Computed values

Task: estimate the HSE06-D3(BJ)//r²SCAN+rVV10 result for the etch step (*O)3SiF + HF(g) + NH3(g) → (*O)2SiF2 + *OH + NH3(g) (HF breaking the Si-O back bond, with NH3 as the proton's relay) on α-cristobalite SiO2(101) with 4.9 F per nm² (1.63 nm² cell) (remark: r2SCAN+rVV10 missed its lab check on barriers; a higher saddle may lie on the way; the saddle covers only a later part of the step; the saddle covers only part of the step).
Answer: reverse barrier (from the adsorbed products) 0.49 eV

Q: What does HISS give for a Si dangling bond (backed by two Si and one Ge, a centre of the Pb family) near the interface of SiO2 on Si0.5Ge0.5(001) strained to Si (0.9 Å into the Si0.5Ge0.5 from interface 1, total charge -1, reaction: Si-H + H in a bond of the channel → bare Si + H2) (remark: one path at one site in one model; the bonds that change differ from those named; the products have a lower arrangement; the same calculation in HSE06 missed its lab check)?
A: The reverse barrier is 0.87 eV and the reaction energy (final less initial state) is 0.24 eV.

Q: What does RPBE//r²SCAN+rVV10 give for the etch step *Al + *NH2 + HCl(g) → *Al-Cl + NH3(g) (HCl turning NH2 into NH3; once the site has reacted with 1 HCl) on AlN(10-10) with all top-layer Al and N atoms singly terminated by OH and H, respectively (computational cell spanning 0.93 nm² in the surface plane) (remark: not checked against measurements; a barrierless path may exist; includes the relief of any strain from the step before; other bonds change too; the path doesn't form the gaseous product; the surface is metastable, as it has a lower form)?
A: The reverse barrier (from the adsorbed products) is 3.12 eV.

Task: estimate the r²SCAN+rVV10 result for the etch step *OH + *OH → *O + H2O(g) (H2O forming from OH and a neighbouring OH; once the site has reacted with 2 HCl) on bare β-Ga2O3(010) slab (computational cell spanning 1.37 nm² in the surface plane) (remark: not checked against measurements; a higher saddle may lie on the way; the initial surface may have a lower form; the saddle covers only a later part of the step; the saddle covers only part of the step; the surface is metastable, as it has a lower form).
Answer: reverse barrier (from the adsorbed products) 0.39 eV

Task: estimate the r²SCAN+rVV10 result for the etch step (*Si)2(*SiCl)SiCl + Br(g) → Si-Br-Si, with the radical bridging the two atoms whose bond has parted (Br• breaking the Si-Si dimer bond) on Si(100)-(2×1), with one Cl on each dimer atom (1.18 nm² cell) (remark: this method missed its lab check on barriers; a barrierless path may exist; its electronic state is in doubt; other bonds change too; semilocal DFT tends to lower or remove radicals' barriers; the path was followed in a higher electronic state; the saddle covers only part of the step).
Answer: reverse barrier 0.87 eV

Q: What does HSE06-D3(BJ)//r²SCAN+rVV10 give for the ligand transfer F* + Al(CH3)2(OCH3) → OCH3* + AlF(CH3)2, which hands OCH3 to a top Zn atom (originally bonded to 4 F and 1 O) on F-terminated wurtzite ZnO(10-10) with 11.9 F/nm² (simulation cell with a 1.34 nm² cross-section parallel to the surface) (remark: r2SCAN+rVV10 missed its lab check on barriers; a higher saddle may lie on the way; a lower path may exist; other bonds change too; the surface is metastable, as it has a lower form)?
A: The reverse barrier (from the adsorbed products) is 1.60 eV and the overall barrier (largest rise from any state to a later one, desorption included) is 1.70 eV.

Q: What does HISS give for a silicon dangling bond with two O back-bonds and one Si back-bond near the SiO2/Si(111) interface (1.4 Å into the amorphous SiO2 from interface 1, total charge 0, reaction: Si-H → bare Si + H in a nearby bond) (remark: one path at one site in one model; the end is hardly a minimum; the products have a lower arrangement; the same calculation in HSE06 missed its lab check)?
A: The reverse barrier is 0.07 eV and the reaction energy (final less initial state) is 3.65 eV.